Calculations on a Hf atom (bonded to 6 O at 1.97 to 2.19 Å; 2.4 Å from the defect's centre; 1.2 Å into the monoclinic HfO2 from the interface) at an O vacancy (charge +2; 0.8 Å into the monoclinic HfO2 from the interface) in a stack of monoclinic HfO₂(001) slab supported on non-crystalline SiO₂ with r²SCAN ΔSCF on HSE06 geometries (remark: atoms' shifts narrowly missed their lab check; one small model of the interface; the frozen core made Hf's shifts 21% too large in test molecules) yield a XPS binding-energy shift of Hf 4f from the same atom's defect-free value of 0.93 eV.